Computed values

glassy Si4O5N2, reaction Si-N + H2 → Si-H + H-N of one molecule with one Si-N bond, at one 1.84 Å bond picked for a low transition state and for a low product, with the attacked Si bonded to 3 O and 1 N, and the leaving N to 3 Si at angles of 110° and 142° to the bond, in the product
functional: r2SCAN+rVV10
remark: a learned potential made the glass
distance between the attacked Si and the leaving N: 3.63 Å
Si–H attack distance (target atom to the attacking atom of the molecule): 1.45 Å
distance between the molecule's attacking and transferred hydrogen atoms: 1.81 Å
separation between the departing nitrogen and the hydrogen being transferred: 1.01 Å